Relaxed structures from a DFT study of atomic I adsorbed on Si-terminated tetragonal WSi2(112) precovered with 4.0 N(CH3)2 per nm²

They can include metastable forms and reference structures, such as a clean host or a free molecule. Learned potentials proposed many of the starting structures, and made any amorphous part.

A slab (C10H30IN5Si60W24), relaxed in rev-vdW-DF2 with the first 48 atoms held:
130
Lattice="12.8777 0 0 -3.2607 9.6582 0 0 0 25" pbc="T T F"
Si 3.079 3.092 6
Si 9.518 3.092 6
Si -0.154 6.311 6
Si 6.285 6.311 6
Si 3.051 9.531 6
Si 9.49 9.531 6
Si 5.51 2.3 6.67
Si 11.949 2.3 6.67
Si 2.276 5.519 6.67
Si 8.715 5.519 6.67
Si -0.957 8.739 6.67
Si 5.482 8.739 6.67
W 1.479 1.485 7.322
W 7.918 1.485 7.322
W 4.685 4.705 7.322
W 11.124 4.705 7.322
W 1.451 7.924 7.322
W 7.89 7.924 7.322
Si 3.887 0.671 7.973
Si 10.326 0.671 7.973
Si 0.654 3.89 7.973
Si 7.093 3.89 7.973
Si 3.86 7.109 7.973
Si 10.299 7.109 7.973
Si 3.085 3.098 8.643
Si 9.524 3.098 8.643
Si -0.148 6.317 8.643
Si 6.29 6.317 8.643
Si 3.057 9.537 8.643
Si 9.496 9.537 8.643
W 5.493 2.283 9.294
W 11.932 2.283 9.294
W 2.26 5.503 9.294
W 8.699 5.503 9.294
W -0.973 8.722 9.294
W 5.465 8.722 9.294
Si 1.462 1.468 9.946
Si 7.901 1.468 9.946
Si 4.668 4.688 9.946
Si 11.107 4.688 9.946
Si 1.435 7.907 9.946
Si 7.874 7.907 9.946
Si 3.893 0.676 10.616
Si 10.332 0.676 10.616
Si 0.66 3.896 10.616
Si 7.099 3.896 10.616
Si 3.866 7.115 10.616
Si 10.304 7.115 10.616
W 3.051 9.535 11.246
W 3.086 3.095 11.259
W 9.521 3.1 11.269
W -0.147 6.314 11.256
W 6.287 6.316 11.255
W 9.494 9.54 11.259
Si 5.504 2.31 11.877
Si 11.941 2.305 11.892
Si 2.289 5.507 11.887
Si 8.709 5.529 11.883
Si -0.961 8.745 11.883
Si 5.489 8.736 11.882
Si 1.426 7.9 12.741
Si 1.46 1.462 12.775
Si 7.889 1.461 12.779
Si 4.65 4.676 12.811
Si 11.11 4.681 12.788
Si 7.857 7.889 12.813
W 10.329 0.686 13.149
W 0.678 3.906 13.143
W 3.883 7.146 13.148
W 10.332 7.139 13.139
W 3.906 0.68 13.153
W 7.114 3.915 13.152
Si 2.999 9.478 13.844
Si 3.034 3.034 13.884
Si 9.502 3.054 13.881
Si -0.168 6.263 13.851
Si 6.234 6.259 13.869
Si 9.456 9.488 13.852
Si 5.695 2.215 14.456
Si 12.113 2.236 14.525
Si 8.848 5.555 14.492
Si 2.286 5.667 14.497
Si -0.817 8.692 14.523
Si 5.473 8.861 14.523
N 2.378 5.43 16.225
H 4.496 5.484 16.201
N 8.708 5.732 16.225
H 8.928 7.835 16.162
N 5.342 8.96 16.246
N 12.056 2.24 16.275
N -0.837 8.58 16.255
H 10.178 0.685 16.371
H 10.957 4.046 16.367
H -1.723 6.665 16.408
H 3.677 7.679 16.446
H 0.378 0.52 16.513
H 3.297 0.821 16.475
H 0.335 5.003 16.485
H 8.262 3.71 16.599
C 8.412 7.059 16.747
H 7.323 7.264 16.703
H 3.79 3.945 16.763
C 3.67 5.046 16.779
H 1.429 3.659 16.903
C 1.305 4.761 16.935
C 9.473 0.156 17.028
I 5.957 1.93 17.013
C 11.291 3.224 17.018
C 8.072 4.703 17.023
C -1.22 7.416 17.033
C -0.13 1.287 17.118
H 6.974 4.842 17.071
C 4.416 8.203 17.067
C -0.172 9.58 17.069
H 10.391 2.772 17.479
H -0.329 6.959 17.503
H 0.787 9.202 17.467
H 8.878 0.902 17.587
H 0.64 1.789 17.736
H 4.957 7.46 17.684
H 3.872 8.881 17.748
H 12.051 0.776 17.81
H -0.983 3.661 17.835
H 3.757 5.377 17.83
H 8.735 7.135 17.8
H -1.91 7.708 17.846
H 6.788 9.222 17.766
H 2.455 0.208 17.929
H 1.295 5.077 17.995
H 8.461 4.72 18.059

A slab (C10H30IN5Si60W24), relaxed in rev-vdW-DF2 with the first 48 atoms held:
130
Lattice="12.8777 0 0 -3.2607 9.6582 0 0 0 25" pbc="T T F"
Si 3.079 3.092 6
Si 9.518 3.092 6
Si -0.154 6.311 6
Si 6.285 6.311 6
Si 3.051 9.531 6
Si 9.49 9.531 6
Si 5.51 2.3 6.67
Si 11.949 2.3 6.67
Si 2.276 5.519 6.67
Si 8.715 5.519 6.67
Si -0.957 8.739 6.67
Si 5.482 8.739 6.67
W 1.479 1.485 7.322
W 7.918 1.485 7.322
W 4.685 4.705 7.322
W 11.124 4.705 7.322
W 1.451 7.924 7.322
W 7.89 7.924 7.322
Si 3.887 0.671 7.973
Si 10.326 0.671 7.973
Si 0.654 3.89 7.973
Si 7.093 3.89 7.973
Si 3.86 7.109 7.973
Si 10.299 7.109 7.973
Si 3.085 3.098 8.643
Si 9.524 3.098 8.643
Si -0.148 6.317 8.643
Si 6.29 6.317 8.643
Si 3.057 9.537 8.643
Si 9.496 9.537 8.643
W 5.493 2.283 9.294
W 11.932 2.283 9.294
W 2.26 5.503 9.294
W 8.699 5.503 9.294
W -0.973 8.722 9.294
W 5.465 8.722 9.294
Si 1.462 1.468 9.946
Si 7.901 1.468 9.946
Si 4.668 4.688 9.946
Si 11.107 4.688 9.946
Si 1.435 7.907 9.946
Si 7.874 7.907 9.946
Si 3.893 0.676 10.616
Si 10.332 0.676 10.616
Si 0.66 3.896 10.616
Si 7.099 3.896 10.616
Si 3.866 7.115 10.616
Si 10.304 7.115 10.616
W 6.288 6.314 11.246
W 3.086 3.098 11.263
W 9.524 3.1 11.263
W -0.155 6.318 11.256
W 3.056 9.535 11.26
W 9.495 9.534 11.264
Si 5.505 2.301 11.884
Si 11.943 2.307 11.886
Si 2.268 5.532 11.889
Si 8.725 5.521 11.877
Si -0.955 8.738 11.886
Si 5.478 8.743 11.881
Si 1.458 1.463 12.784
Si 7.898 1.458 12.786
Si 4.676 4.675 12.761
Si 11.105 4.678 12.796
Si 1.423 7.882 12.804
Si 7.863 7.895 12.767
W 3.902 0.685 13.147
W 10.338 0.679 13.145
W 0.677 3.911 13.133
W 7.118 3.914 13.13
W 3.895 7.136 13.153
W 10.322 7.143 13.167
Si 6.257 6.248 13.844
Si 3.076 3.034 13.871
Si 9.497 3.04 13.879
Si -0.186 6.239 13.875
Si 3.022 9.474 13.862
Si 9.448 9.489 13.87
Si -0.733 2.226 14.501
Si 5.747 2.198 14.508
Si 2.506 5.436 14.492
Si 8.718 5.585 14.457
Si 5.647 8.7 14.514
Si -0.842 8.766 14.52
N -0.758 2.332 16.243
N 5.77 2.255 16.25
N 2.329 5.484 16.23
H 2.278 7.596 16.238
N 5.728 8.597 16.239
H 4.667 4.058 16.312
H 11.086 4.172 16.269
N -0.875 8.774 16.254
H 3.839 0.633 16.404
H 10.325 0.555 16.351
H 4.515 6.884 16.438
H -2.295 7.235 16.369
H 6.993 0.552 16.495
H 0.564 0.732 16.545
H 2.088 3.404 16.502
C 1.904 6.743 16.823
H 0.8 6.805 16.848
C 11.256 3.29 16.906
C 5.131 3.327 16.991
C 1.828 4.354 16.991
I 8.331 5.514 17.024
C -1.704 7.876 17.034
C 6.591 9.473 17.01
C -0.041 1.441 17.128
C 6.554 1.369 17.087
H 0.729 4.397 17.092
C 5.047 7.614 17.062
C -0.023 9.638 17.053
H 10.263 2.864 17.156
H 7.381 8.883 17.512
H 7.383 1.92 17.575
H 5.863 3.869 17.616
H 2.635 0.614 17.73
H 4.342 2.921 17.656
H 5.776 7.069 17.686
H -1.092 7.225 17.688
H 4.319 8.105 17.736
H -2.406 8.431 17.684
H 0.662 9.042 17.686
H 9.278 0.35 17.791
H 12.157 0.863 17.782
H 0.642 2.009 17.79
H -1.163 3.642 17.847
H 5.93 0.925 17.889
H 2.279 6.829 17.859
H 2.271 4.356 18.005

A slab (C10H30IN5Si60W24), relaxed in rev-vdW-DF2 with the first 48 atoms held:
130
Lattice="12.8777 0 0 -3.2607 9.6582 0 0 0 25" pbc="T T F"
Si 3.079 3.092 6
Si 9.518 3.092 6
Si -0.154 6.311 6
Si 6.285 6.311 6
Si 3.051 9.531 6
Si 9.49 9.531 6
Si 5.51 2.3 6.67
Si 11.949 2.3 6.67
Si 2.276 5.519 6.67
Si 8.715 5.519 6.67
Si -0.957 8.739 6.67
Si 5.482 8.739 6.67
W 1.479 1.485 7.322
W 7.918 1.485 7.322
W 4.685 4.705 7.322
W 11.124 4.705 7.322
W 1.451 7.924 7.322
W 7.89 7.924 7.322
Si 3.887 0.671 7.973
Si 10.326 0.671 7.973
Si 0.654 3.89 7.973
Si 7.093 3.89 7.973
Si 3.86 7.109 7.973
Si 10.299 7.109 7.973
Si 3.085 3.098 8.643
Si 9.524 3.098 8.643
Si -0.148 6.317 8.643
Si 6.29 6.317 8.643
Si 3.057 9.537 8.643
Si 9.496 9.537 8.643
W 5.493 2.283 9.294
W 11.932 2.283 9.294
W 2.26 5.503 9.294
W 8.699 5.503 9.294
W -0.973 8.722 9.294
W 5.465 8.722 9.294
Si 1.462 1.468 9.946
Si 7.901 1.468 9.946
Si 4.668 4.688 9.946
Si 11.107 4.688 9.946
Si 1.435 7.907 9.946
Si 7.874 7.907 9.946
Si 3.893 0.676 10.616
Si 10.332 0.676 10.616
Si 0.66 3.896 10.616
Si 7.099 3.896 10.616
Si 3.866 7.115 10.616
Si 10.304 7.115 10.616
W 3.055 9.534 11.246
W 3.084 3.096 11.26
W 9.523 3.095 11.263
W -0.147 6.317 11.263
W 6.291 6.319 11.263
W 9.49 9.537 11.256
Si 5.506 2.304 11.881
Si 11.95 2.3 11.886
Si 2.272 5.52 11.884
Si 8.71 5.526 11.886
Si 5.492 8.74 11.877
Si -0.965 8.751 11.889
Si 1.45 1.444 12.804
Si 7.89 1.456 12.767
Si 4.664 4.678 12.786
Si 11.102 4.682 12.784
Si 1.443 7.894 12.76
Si 7.871 7.897 12.797
W 0.668 3.904 13.147
W 7.104 3.898 13.145
W 3.885 7.133 13.13
W 10.322 7.13 13.133
W 3.922 0.698 13.153
W 10.35 0.704 13.167
Si 3.023 9.468 13.844
Si 3.049 3.035 13.862
Si 9.475 3.05 13.869
Si -0.158 6.254 13.87
Si 6.263 6.259 13.879
Si 9.459 9.459 13.876
Si 5.674 2.262 14.515
Si 12.063 2.328 14.52
Si 2.513 5.418 14.509
Si 8.909 5.446 14.5
Si -0.728 8.656 14.493
Si 5.484 8.805 14.457
H 2.304 1.155 16.243
N 5.755 2.155 16.24
N 8.884 5.551 16.243
N -0.904 8.701 16.23
N 12.032 2.335 16.254
N 2.536 5.474 16.25
H 1.434 7.278 16.314
H 7.843 7.386 16.271
H 4.539 0.444 16.435
H 10.615 0.791 16.368
H 7.094 3.769 16.354
H 0.606 3.853 16.404
H 3.755 3.769 16.494
H 10.216 3.957 16.541
H -1.139 6.621 16.5
C 1.929 0.3 16.826
H 0.824 0.362 16.847
C 8.019 6.506 16.908
C 11.202 1.437 17.033
C 6.617 3.03 17.012
C 1.899 6.547 16.992
C -1.406 7.569 16.988
I 5.098 8.733 17.025
C 5.071 1.173 17.061
C 0.005 3.199 17.053
C 3.32 4.587 17.086
C 9.606 4.66 17.126
H -2.507 7.607 17.08
H 7.029 6.075 17.163
H 7.405 2.439 17.517
H 4.152 5.136 17.57
H 2.634 7.089 17.615
H 5.799 0.625 17.685
H 11.813 0.79 17.693
H 4.344 1.664 17.735
H 10.495 1.992 17.679
H 0.69 2.603 17.686
H -0.598 3.833 17.73
H 1.112 6.142 17.659
H 6.043 3.568 17.791
H 8.928 4.076 17.776
H 10.284 5.23 17.79
H 8.48 6.861 17.847
H 2.301 0.384 17.863
H 2.697 4.146 17.89
H -0.971 7.572 18.005

A slab (C10H30IN5Si60W24), relaxed in rev-vdW-DF2 with the first 48 atoms held:
130
Lattice="12.8777 0 0 -3.2607 9.6582 0 0 0 25" pbc="T T F"
Si 3.079 3.092 6
Si 9.518 3.092 6
Si -0.154 6.311 6
Si 6.285 6.311 6
Si 3.051 9.531 6
Si 9.49 9.531 6
Si 5.51 2.3 6.67
Si 11.949 2.3 6.67
Si 2.276 5.519 6.67
Si 8.715 5.519 6.67
Si -0.957 8.739 6.67
Si 5.482 8.739 6.67
W 1.479 1.485 7.322
W 7.918 1.485 7.322
W 4.685 4.705 7.322
W 11.124 4.705 7.322
W 1.451 7.924 7.322
W 7.89 7.924 7.322
Si 3.887 0.671 7.973
Si 10.326 0.671 7.973
Si 0.654 3.89 7.973
Si 7.093 3.89 7.973
Si 3.86 7.109 7.973
Si 10.299 7.109 7.973
Si 3.085 3.098 8.643
Si 9.524 3.098 8.643
Si -0.148 6.317 8.643
Si 6.29 6.317 8.643
Si 3.057 9.537 8.643
Si 9.496 9.537 8.643
W 5.493 2.283 9.294
W 11.932 2.283 9.294
W 2.26 5.503 9.294
W 8.699 5.503 9.294
W -0.973 8.722 9.294
W 5.465 8.722 9.294
Si 1.462 1.468 9.946
Si 7.901 1.468 9.946
Si 4.668 4.688 9.946
Si 11.107 4.688 9.946
Si 1.435 7.907 9.946
Si 7.874 7.907 9.946
Si 3.893 0.676 10.616
Si 10.332 0.676 10.616
Si 0.66 3.896 10.616
Si 7.099 3.896 10.616
Si 3.866 7.115 10.616
Si 10.304 7.115 10.616
W 3.081 3.094 11.251
W 9.521 3.094 11.255
W -0.147 6.318 11.264
W 6.291 6.319 11.264
W 3.055 9.537 11.256
W 9.495 9.536 11.256
Si 5.514 2.298 11.883
Si 11.95 2.3 11.884
Si 2.271 5.526 11.871
Si 8.71 5.523 11.882
Si -0.955 8.745 11.888
Si 5.476 8.75 11.892
Si 7.893 1.446 12.806
Si 1.454 1.453 12.785
Si 4.661 4.671 12.77
Si 11.1 4.673 12.779
Si 1.43 7.904 12.792
Si 7.878 7.899 12.773
W 3.878 7.125 13.137
W 10.316 7.123 13.133
W 3.914 0.704 13.15
W 10.358 0.698 13.151
W 0.674 3.91 13.157
W 7.111 3.912 13.154
Si 3.043 3.025 13.856
Si 9.491 3.031 13.851
Si -0.182 6.268 13.87
Si 6.266 6.252 13.873
Si 3.025 9.462 13.875
Si 9.479 9.468 13.859
Si 2.494 5.414 14.433
Si 12.051 2.313 14.519
Si 5.598 2.354 14.511
Si 8.941 5.427 14.5
Si 5.724 8.625 14.518
Si -0.817 8.686 14.515
H 8.093 1.006 16.204
N 5.476 2.388 16.234
N 9.002 5.471 16.242
H 4.103 0.803 16.335
N 12.03 2.26 16.254
H 9.033 7.583 16.27
N -0.871 8.646 16.265
N 5.609 8.702 16.257
H 10.725 0.613 16.411
H 1.132 0.673 16.377
H 0.428 3.917 16.383
H 6.772 4.029 16.431
H 0.267 6.885 16.484
H 9.079 3.388 16.572
H 6.343 6.763 16.651
C 8.119 0.126 16.866
C 9.274 6.729 16.921
C 4.596 1.528 16.997
C -0.038 3.172 17.038
I 2.847 5.367 16.99
C -1.627 9.61 17.038
C 11.267 1.322 17.052
C 6.196 3.337 17.061
C 9.288 4.333 17.093
C -0.052 7.761 17.067
H 3.81 9.481 17.072
H 10.337 6.805 17.209
C 5.904 7.623 17.179
H 10.351 4.33 17.397
H 0.866 8.255 17.444
H 3.821 2.13 17.509
H 0.767 2.643 17.582
H -2.399 9.102 17.648
H 2.278 0.518 17.735
H 11.93 0.747 17.726
H 10.536 1.853 17.691
H 6.885 2.811 17.749
H 5.491 3.931 17.671
H 4.995 7.276 17.701
H 8.579 0.428 17.825
H 5.161 0.974 17.772
H -0.647 3.705 17.793
H 8.663 6.802 17.839
H -0.616 7.394 17.945
H 6.632 7.962 17.943
H 8.675 4.366 18.013

A slab (C10H30N5Si60W24), relaxed in rev-vdW-DF2 with the first 48 atoms held:
129
Lattice="12.8777 0 0 -3.2607 9.6582 0 0 0 25" pbc="T T F"
Si 3.079 3.092 6
Si 9.518 3.092 6
Si -0.154 6.311 6
Si 6.285 6.311 6
Si 3.051 9.531 6
Si 9.49 9.531 6
Si 5.51 2.3 6.67
Si 11.949 2.3 6.67
Si 2.276 5.519 6.67
Si 8.715 5.519 6.67
Si -0.957 8.739 6.67
Si 5.482 8.739 6.67
W 1.479 1.485 7.322
W 7.918 1.485 7.322
W 4.685 4.705 7.322
W 11.124 4.705 7.322
W 1.451 7.924 7.322
W 7.89 7.924 7.322
Si 3.887 0.671 7.973
Si 10.326 0.671 7.973
Si 0.654 3.89 7.973
Si 7.093 3.89 7.973
Si 3.86 7.109 7.973
Si 10.299 7.109 7.973
Si 3.085 3.098 8.643
Si 9.524 3.098 8.643
Si -0.148 6.317 8.643
Si 6.29 6.317 8.643
Si 3.057 9.537 8.643
Si 9.496 9.537 8.643
W 5.493 2.283 9.294
W 11.932 2.283 9.294
W 2.26 5.503 9.294
W 8.699 5.503 9.294
W -0.973 8.722 9.294
W 5.465 8.722 9.294
Si 1.462 1.468 9.946
Si 7.901 1.468 9.946
Si 4.668 4.688 9.946
Si 11.107 4.688 9.946
Si 1.435 7.907 9.946
Si 7.874 7.907 9.946
Si 3.893 0.676 10.616
Si 10.332 0.676 10.616
Si 0.66 3.896 10.616
Si 7.099 3.896 10.616
Si 3.866 7.115 10.616
Si 10.304 7.115 10.616
W 3.058 9.531 11.245
W 3.082 3.096 11.262
W 9.523 3.092 11.271
W -0.144 6.316 11.264
W 6.288 6.319 11.26
W 9.485 9.539 11.261
Si 5.508 2.302 11.876
Si 11.951 2.297 11.884
Si 2.271 5.517 11.88
Si 8.711 5.528 11.883
Si 5.487 8.742 11.871
Si -0.964 8.752 11.887
Si 1.451 1.441 12.817
Si 7.889 1.459 12.767
Si 4.662 4.675 12.781
Si 11.104 4.681 12.779
Si 1.447 7.895 12.758
Si 7.88 7.896 12.781
W 3.923 0.695 13.149
W 7.102 3.901 13.143
W 10.326 7.13 13.132
W 10.356 0.709 13.19
W 0.667 3.902 13.16
W 3.888 7.132 13.15
Si 3.03 9.487 13.839
Si 3.06 3.026 13.863
Si 9.472 3.065 13.876
Si -0.161 6.248 13.865
Si 6.286 6.24 13.871
Si 9.485 9.46 13.883
Si 5.548 8.725 14.337
Si 5.661 2.264 14.504
Si 12.06 2.321 14.537
Si 2.499 5.401 14.494
Si 8.927 5.456 14.502
Si -0.676 8.618 14.496
H 7.963 7.535 16.133
N 5.761 2.141 16.233
N 2.538 5.506 16.244
N 8.875 5.635 16.243
H 2.026 7.555 16.226
N -0.766 8.653 16.243
H 2.296 1.093 16.261
N 11.959 2.298 16.274
H 4.654 0.352 16.405
H 10.519 0.766 16.367
H 6.959 3.862 16.37
H 0.468 3.87 16.475
H -0.702 6.564 16.546
H 3.081 3.499 16.612
H 9.955 3.882 16.652
C 2.015 0.218 16.867
C 8.12 6.715 16.852
C 2.543 6.823 16.864
H 0.91 0.212 16.963
C 5.295 1.008 17.01
C 11.142 1.374 17.038
C 6.629 3.018 16.993
H 3.574 7.197 17.046
C -1.053 7.48 17.048
C -0.091 3.16 17.102
C 3.119 4.486 17.097
C 9.486 4.721 17.186
H 7.125 6.375 17.209
H -2.136 7.372 17.24
H 7.526 2.473 17.348
H 4.181 4.705 17.329
H 6.151 0.41 17.386
H 11.768 0.692 17.648
H 10.475 1.918 17.735
H 0.631 2.569 17.699
H 8.663 7.13 17.721
H -0.713 3.737 17.812
H 10.272 5.228 17.779
H 2.018 6.782 17.835
H 2.448 0.335 17.878
H 4.716 1.35 17.89
H 6.106 3.416 17.884
H 8.748 4.315 17.904
H -0.535 7.554 18.023
H 2.57 4.425 18.056
